| crystal | case | method | net spin on the atom (in its Voronoi cell) [electrons] |
|---|---|---|---|
| m-hafnium oxide | Sc–W defect pair (Sc_Hf–W_Hf), charge -1, spin 1, about C1 symmetry, nucleus: Hf with 7 O at 2.05 to 2.25 Å, 3.41 Å from the atom with the most spin | DD-PBE0 on HSE06 geometries | 0.005 |